Simulation summary

CCSD(T) with measured sublimation enthalpies and rev-vdW-DF2's formation energy of the solid gives the reaction 3 MoI4(g) + 7 SiHCl3(g) + H2(g) → Mo3Si(s) + 6 SiCl2I2(g) + 9 HCl(g) an enthalpy of reaction at 298 K of -1.31 eV. ωB97M-V with measured sublimation enthalpies and rev-vdW-DF2's formation energy of the solid gives the reaction 7 AlH3(N(CH3)3)(g) + TiF4(g) → Al3Ti(s) + 4 AlH2F(g) + 7 N(CH3)3(g) + 13/2 H2(g) (remark: this method missed its lab check) an enthalpy of reaction at 298 K of 2.23 eV. CCSD(T) with measured sublimation enthalpies predicts that the reaction Ni(dmap)2(g) + H2(g) → Ni(s) + 2 CH3CHCHN(CH3)CH3(g) + 2 H2O(g) (dmap: 1-dimethylamino-2-propoxide) has an enthalpy of reaction at 298 K of 0.76 eV. ωB97M-V with measured sublimation enthalpies gives the reaction RhH(PF3)4(g) → Rh(s) + 4 PF3(g) + 1/2 H2(g) (remark: this method missed its lab check) an enthalpy of reaction at 298 K of 1.48 eV. ωB97M-V with measured sublimation enthalpies and rev-vdW-DF2's formation energy of the solid gives the reaction NbCp(CO)4(g) + Si2H6(g) → NbSi2(s) + 5/3 CH3CCH(g) + 4 CO(g) + 13/6 H2(g) (remark: this method missed its lab check) an enthalpy of reaction at 298 K of 1.61 eV. ωB97M(2) with measured sublimation enthalpies and rev-vdW-DF2's formation energy of the solid gives the reaction 2 Ru(dmbd)(CO)3(g) + 3 SiHCl3(g) → Ru2Si3(s) + 6 C2H2(g) + 6 CO(g) + H2(g) + 9 HCl(g) (dmbd: 2,3-dimethylbutadiene) (remark: the same calculation in ωB97M-V missed its lab check) an enthalpy of reaction at 298 K of 21.92 eV. ωB97M(2) with measured sublimation enthalpies and rev-vdW-DF2's formation energy of the solid predicts that the reaction 2 PtF6(g) + SiH2I2(g) → Pt2Si(s) + 6 F2(g) + H2(g) + I2(g) (remark: the same calculation in ωB97M-V missed its lab check) has an enthalpy of reaction at 298 K of 11.51 eV. ωB97M(2) with measured sublimation enthalpies and rev-vdW-DF2's formation energy of the solid gives the reaction Co(CH2CHCH2)(CO)3(g) + 2 SiH4(g) → CoSi2(s) + CH3CHCH2(g) + 3 CO(g) + 7/2 H2(g) (remark: the same calculation in ωB97M-V missed its lab check) an enthalpy of reaction at 298 K of 1.55 eV.